We ran DSH on ordered RbMgP0.5As0.5 (P4mm, tetragonal) and found that its calculated band gap is 2.34 eV. When CdH5Rb3 (I4/mcm, tetragonal) is calculated with revM06, the calculated band gap is 5.66 eV. When Cd2MgO3 (P3m1, trigonal) is calculated with r2SCAN0, the calculated band gap is 2.53 eV. When AlRh2Ta (P4/mmm, tetragonal) is calculated with HSEsol, the calculated band gap is 0.00 eV. When AsITe (P63mc, hexagonal) is calculated with HSE06+D3, the calculated band gap is 1.50 eV. We ran HISS on BaCaAuAg (F-43m) and found that its calculated band gap is 0.00 eV. We ran HSE06 on Cd3CoNi2Pt6 (C2/m, monoclinic) and found that its calculated band gap is 0.00 eV. When ordered Ga0.2Al0.8N (R3m, rhombohedral) (at 2 GPa) is calculated with WC, the calculated band gap is 2.82 eV.